* V2O3 (space group Ia-3), (201) surface: r2SCAN surface energy per unit area 1.73 J m-2
* Pb15TiO17 (space group Pmm2): G0W0 with spin-orbit coupling calculated Eg 2.07 eV
* Ag3 Ba1 F6 (space group Cmmm): r2SCAN (remark: the magnetic order is undecided) total magnetic moment per atom 0.10 μ_B/atom
* TiHg (space group P4/mmm), (100) surface: r2SCAN E_vac − EF 4.13 eV
* Ag2 O5 Ra2 (space group Pna21): r2SCAN+U+rVV10 total magnetic moment per atom 0.00 μ_B/atom
* In5 Sb3 Sn1 Te1 (space group P1): r2SCAN+rVV10 volume 35.1 Å³/atom
* O6 Sn1 Ti2 (space group P-31m): r2SCAN+U+rVV10 compression modulus 226 GPa
* Ba2 Ni1 O6 U1 (space group Fm-3m): r2SCAN volume 14.5 Å³/atom